According to r2SCAN+rVV10, the reaction Si-H + NH3 → Si-NH2 + H2 of one molecule with one Si-H bond in hydrogenated amorphous silicon carbonitride (a-SiCN:H, 39 at.% H, Si36N22C28H54 cell) (one representative 1.49 Å bond, attacked Si coordinated by 2 H and 2 C, leaving H by 1 Si) (remark: not checked against measurements; the glass is a bond-switching model; includes a lasting rearrangement of the glass) has an encounter complex energy relative to the infinitely separated molecule and glass of -0.23 eV.
At the r2SCAN on r2SCAN+rVV10 geometries level, the reaction B-O + HF → B-F + H-O of one molecule with one B-O bond in borophosphosilicate glass (BPSG) with 3 B and 2 P atoms per 14 Si atoms (Si28B6P4O75 cell) (at a single typical bond 1.35 Å long, where the attacked boron has 3 B–O bonds and the leaving oxygen has 1 O–B and 1 O–Si bonds 142° apart) (remark: not checked against measurements; the glass is a bond-switching model) shows an encounter complex energy relative to the infinitely separated molecule and glass of -0.33 eV.
At the PBE0-D3(BJ) on r2SCAN+rVV10 geometries level, the reaction Si-O + H2 → Si-H + H-O of one molecule with one Si-O bond in OSG (SiCOH) with a Si-CH2-Si to Si-O-Si ratio of 1:3 (Si32C16O48H32 cell) (single typical site: bond length 1.63 Å, Si under attack with 4 O neighbors, departing O with 2 Si neighbors and a bond angle of 144°) (remark: not checked against measurements; the glass is a bond-switching model) shows an encounter complex energy relative to the infinitely separated molecule and glass of -0.12 eV.
At the rev-vdW-DF2 on r2SCAN+rVV10 geometries level, the reaction Si-CH3 + H2O → Si-OH + CH4 of one molecule with one Si-CH3 bond in amorphous Si40C44H60 (SiC:H, [H] = 42 at.%) (for cleavage of one typical Si–C bond of length 1.88 Å, Si center bound to 4 C, departing C bound to 3 H and 1 Si, angles at C of 106°, 108° and 120° to the bond) (remark: not checked against measurements; the glass is a bond-switching model) shows an encounter complex energy relative to the infinitely separated molecule and glass of -0.16 eV.
At the r2SCAN+rVV10 level, the reaction Si-O + HF → Si-F + H-O of one molecule with one Si-O bond in amorphous organosilicate dielectric (SiCOH) averaging 0.67 methyl groups per silicon atom (simulated as Si27C18O45H54) (scission of a representative 1.63 Å bond, with 3 O and 1 C around the attacked silicon and 2 Si subtending 148° at the leaving oxygen) (remark: not checked against measurements; the glass is a bond-switching model) shows an encounter complex energy relative to the infinitely separated molecule and glass of 0.22 eV.
At the PBE0-D3(BJ) on r2SCAN+rVV10 geometries level, the reaction Si-O + HBr → Si-Br + H-O of one molecule with one Si-O bond in non-crystalline Si2N2O (scission of a representative 1.6 Å bond, with 3 O and 1 N around the attacked silicon and 2 Si subtending 145° at the leaving oxygen) (remark: not checked against measurements; a learned potential made the glass; other bonds change too) shows an encounter complex energy relative to the infinitely separated molecule and glass of 2.53 eV.
At the r2SCAN on r2SCAN+rVV10 geometries level, the reaction B-N + H2 → B-H + H-N of one molecule with one B-N bond in amorphous SiBCN with 8% H (modelled as Si28B24N54C8H10) (at one 1.55 Å bond picked for a low transition state, with the attacked B bonded to 3 N, and the leaving N to 2 B and 1 Si at angles of 105° and 118° to the bond) (remark: not checked against measurements; the glass is a bond-switching model; this glass's gap and easiest reactions may be those of defects) shows an encounter complex energy relative to the infinitely separated molecule and glass of -0.06 eV.
At the rev-vdW-DF2 on r2SCAN+rVV10 geometries level, the reaction Si-O + NH3 → Si-NH2 + H-O of one molecule with one Si-O bond in methylated silica glass (SiCOH) with equal numbers of methyl groups and Si atoms (simulation cell Si22C22O33H66) (for one 1.63 Å Si–O bond selected for low transition-state energy, attacked Si coordinated by 3 O and 1 C, leaving O by 2 Si, Si–O–Si angle 140°) (remark: not checked against measurements; the glass is a bond-switching model; other bonds change too) shows an encounter complex energy relative to the infinitely separated molecule and glass of 0.16 eV.
At the rev-vdW-DF2 on r2SCAN+rVV10 geometries level, the reaction Si-O + H2O → Si-OH + H-O of one molecule with one Si-O bond in non-crystalline SiO2 (site selected for a low-lying product state, Si–O distance 1.65 Å, first shell of 4 O for the attacked Si and 2 Si for the leaving O, Si–O–Si = 157°) (remark: not checked against measurements; a learned potential made the glass) shows an encounter complex energy relative to the infinitely separated molecule and glass of 0.08 eV.
At the PBE0-D3(BJ) on r2SCAN+rVV10 geometries level, the reaction Si-O + H2O → Si-OH + H-O of one molecule with one Si-O bond in non-crystalline HfSiO4 (at one 1.59 Å bond chosen for a low-energy saddle point, where the Si under attack has 4 O neighbours and the leaving O has 1 Si and 1 Hf, its other bond lying at 117° to this one) (remark: not checked against measurements; a learned potential made the glass; other bonds change too; the search is unsure in glasses with a metal) shows an encounter complex energy relative to the infinitely separated molecule and glass of -1.67 eV.
At the r2SCAN on r2SCAN+rVV10 geometries level, the reaction Si-N + HF → Si-F + H-N of one molecule with one Si-N bond in non-crystalline Si4O5N2 (one representative scissile bond of 1.73 Å making angles of 107° and 129° at N, first shells: 2 O and 2 N around the attacked Si, 3 Si around the leaving N) (remark: not checked against measurements; a learned potential made the glass) shows an encounter complex energy relative to the infinitely separated molecule and glass of -0.31 eV.
According to r2SCAN on r2SCAN+rVV10 geometries, the reaction Si-C + H2 → Si-H + H-C of one molecule with one Si-C bond in H-free amorphous silicon oxycarbide with 9 at.% C (Si42C10O64 model) (single site chosen for low TS energy, bond length: 2.05 Å, attacked Si coordination: 2 O + 2 C, leaving C coordination: 4 Si, angles to the bond at that C: 100°, 101°, 113°) (remark: not checked against measurements; the glass is a bond-switching model) has an encounter complex energy relative to the infinitely separated molecule and glass of -0.03 eV.
At the rev-vdW-DF2 on r2SCAN+rVV10 geometries level, the reaction Si-N + CH3OH → Si-OCH3 + H-N of one molecule with one Si-N bond in amorphous Si44N62H26 (a model of SiN:H at 20 at.% H concentration) (at one 1.79 Å bond picked for a low transition state and for a low product, with the attacked Si bonded to 1 H and 3 N, and the leaving N to 1 H and 2 Si at angles of 109° and 136° to the bond) (remark: not checked against measurements; the glass is a bond-switching model; includes a lasting rearrangement of the glass) shows an encounter complex energy relative to the infinitely separated molecule and glass of 0.33 eV.
According to r2SCAN+rVV10, the reaction Hf-O + NH3 → Hf-NH2 + H-O of one molecule with one Hf-O bond in amorphous HfO2 (at one 3.55 Å bond picked for a low transition state, with the attacked Hf bonded to 6 O, and the leaving O to 3 Hf at angles of 85°, 95° and 126° to the bond) (remark: not checked against measurements; a learned potential made the glass; other bonds change too; the search is unsure in glasses with a metal; counted from a lower form of the glass) has an encounter complex energy relative to the infinitely separated molecule and glass of 0.25 eV.
At the r2SCAN on r2SCAN+rVV10 geometries level, the reaction Si-N + H2 → Si-H + H-N of one molecule with one Si-N bond in Si40O40N18C10H14 model of amorphous SiOCN with 11 at.% hydrogen (Si–N scission at a site chosen as representative, 1.73 Å bond, target Si bound to 2 O, 1 N and 1 C, leaving-group N shared by 3 Si with its other bonds at 116° and 118° to the cleaved one) (remark: not checked against measurements; the glass is a bond-switching model) shows an encounter complex energy relative to the infinitely separated molecule and glass of -0.05 eV.
According to PBE0-D3(BJ) on r2SCAN+rVV10 geometries, the reaction Si-Si + H2O → Si-OH + H-Si of one molecule with one Si-Si bond in silicon (amorphous, hydrogenated, 10 at.% H, cell formula H12Si108) (at one 2.45 Å bond picked for a low transition state, with the attacked Si bonded to 1 H and 3 Si, and the leaving Si to 4 Si at angles of 109°, 119° and 122° to the bond) (remark: not checked against measurements; a learned potential made the glass; some cells of the glass have a lower form) has an encounter complex energy relative to the infinitely separated molecule and glass of -0.44 eV.
At the rev-vdW-DF2 on r2SCAN+rVV10 geometries level, the reaction Si-O + H2 → Si-H + H-O of one molecule with one Si-O bond in fluorine-doped silicate glass (SiOF) with 7 at% F (Si36F8O68 supercell) (single typical site: bond length 1.62 Å, Si under attack with 4 O neighbors, departing O with 2 Si neighbors and a bond angle of 142°) (remark: not checked against measurements; the glass is a bond-switching model) shows an encounter complex energy relative to the infinitely separated molecule and glass of -0.15 eV.